Simulation summary

formula, space group, method, formation enthalpy [eV atom⁻¹]
CuCrO4, Cmcm, r²SCAN, -1.44
Ba16Ag15Sb15PH, Cm, HSEsol, -0.90
orthorhombic Co3Ge5O20Sb2, "Cmm2, No. 35", r2SCAN+U, -1.60
Ag16BiAl7B8Se32, P1, r2SCANh, -0.42
monoclinic Ce2O6Zr, "C2/c, No. 15", r²SCAN, -3.69
Cu6HfO8, Fm-3m, r2SCAN+U, -1.37
monoclinic NiRuSbTe3, "P2_1, No. 4", r²SCAN, -0.23
tetragonal scandium monoiodide, "P4/nmm, No. 129", r2SCAN+rVV10, -0.89
orthorhombic GeS3Sn2, "Pnma, No. 62", r2SCAN+rVV10, -0.44
orthorhombic BeGaN3Si, "C222, No. 21", r²SCAN, -1.10
orthorhombic C4Hf2TaW, "Pmmn, No. 59", GGA-PBEsol, -0.70
Mg3Se2I2, R-3m, r²SCAN, -1.34
LiV2SbOF14, Cc, r2SCAN+U+rVV10, -2.70
PbICl, P4/nmm, r2SCAN+rVV10, -1.09
trigonal AsBr2Ca2Rb, "P-3m1, No. 164", r2SCAN+rVV10, -1.84
hexagonal CsPSn, "P6_3mc, No. 186", r²SCAN, -0.42
trigonal CrK4MgMo2O12, "P-3, No. 147", r²SCAN, -2.28
triclinic Ba8O23Pd8, "P-1, No. 2", r2SCAN+U, -1.74
monoclinic FeGe2O7Pr, "P2_1/c, No. 14", r2SCAN+U, -2.33
rhombohedral BiHg2K12Te5, "R3m, No. 160", r2SCAN+rVV10, -0.98
KNaSbAsF10, P1, r2SCAN+rVV10, -2.66
trigonal BiGeIMg4, "P-3m1, No. 164", r2SCAN+rVV10, -0.49
trigonal C12Sn9Ta7Ti11, "P31m, No. 157", r²SCAN, -0.71
Rb2TiO3, C2/m, r²SCAN, -2.56